Task: estimate the r²SCAN+D3(BJ) result for C8H26Al2N4 in P-1 (under an applied pressure of 6 GPa).
Answer: atomic volume 6.4 Å³/atom

Task: estimate the SevenNet-l3i5 (machine-learned potential) result for Sn2Te2Se in Cmc21.
Answer: compression modulus 30 GPa